r2SCAN+U predicts that TiV2O7 [C2] (remark: without LO-TO splitting) has a top zone-centre optical mode of 1073 cm^-1.

the Boltzmann equation for a metal (r2SCAN, scaled by Ziman's formula, with PBEsol's spin-orbit correction) gives Sc3BiSb2 [P-3m1] (spin-orbit: if heavy) a ρ_ph(77 K) from Ziman's formula (r2SCAN, with any SOC correction) of 3.09 uOhm cm.